Simulation summary

r²SCAN gives Se at infinite dilution in orthorhombic C3Ta2Ti (#71) a heat of solution of Se of 2.34 eV, a heat of solution of Se at saturation of 3.71 eV and a change of volume by one atom of Se of 13.9 Å³.